First-principles data

Calculations on Mg on Si's site next to N on C's site in 4H-SiC (P63mc) (4H polytype, charge +1, spin 1, on the hexagonal site of C and the quasi-cubic site of Si, about Cs symmetry, nucleus: C with 3 Si at 1.85 to 1.87 Å and 1 Mg at 2.13 Å, with the most spin, mean of 2 alike) with HSE06 hybrid DFT yield an isotropic ¹³C hyperfine coupling a of 18.5 MHz, an axial ¹³C hyperfine coupling b (A∥ = a + 2b) of 21.2 MHz, a net spin on the atom (in its Voronoi cell) of 0.448 electrons, a net s spin on the atom (in its PAW sphere) of 0.013 electrons and a net p spin on the atom (in its PAW sphere) of 0.242 electrons.
With r2SCAN on HSE06 geometries, we obtain for Sn_C-Mg_C in cubic diamond (carbon) (charge +1, spin 1/2, about Cs symmetry, nucleus: C with 4 C at 1.53 to 1.54 Å, 2.37 Å from the atom with the most spin, mean of 2 alike) (remark: in a test radical the isotropic part was over 25% off the all-electron value) an isotropic ¹³C hyperfine coupling a of 9.35 MHz and an axial ¹³C hyperfine coupling b (A∥ = a + 2b) of 2.35 MHz.